DFT results

zirconium gold gallium nitride Zr4AuGaN2 in P-6m2, neutral Ga vacancy (VGa), cell size N_atoms = 32 | HSE12 | electronic density of states near the Fermi level (within about 0.4 eV): 0.363 states/eV per atom